Within r²SCAN, Cd7Cu in Cmmm is found to have a min. optical phonon freq. at Γ (imag. as negative) of 32.34 cm^-1.

Within HSE06, Au5 La1 in F-43m is found to have a min. optical phonon freq. at Γ (imag. as negative) of 38.93 cm^-1.

Ga2 Mn2 Si1 in P-3m1 was studied in PBEsol, where its min. optical phonon freq. at Γ (imag. as negative) equals 46.42 cm^-1.

Within MACE-MPA-0 (machine-learned potential), Al1 Co2 In1 in P-3m1 is found to have a min. optical phonon freq. at Γ (imag. as negative) of 83.41 cm^-1.

Within PET-OMAD-S (machine-learned potential), Be2 Hg2 Mg1 Te5 in R3m is found to have a min. optical phonon freq. at Γ (imag. as negative) of 10.31 cm^-1.

Pd2Ga in C2/m was studied in PET-OMat-S (machine-learned potential), where its min. optical phonon freq. at Γ (imag. as negative) equals 40.59 cm^-1.

Cu15 Ni1 in P-6m2 was studied in PBEsol, where its min. optical phonon freq. at Γ (imag. as negative) equals 78.30 cm^-1.

Within PBEsol, Co3 Ir4 V1 in I4/mmm is found to have a min. optical phonon freq. at Γ (imag. as negative) of 100.3 cm^-1.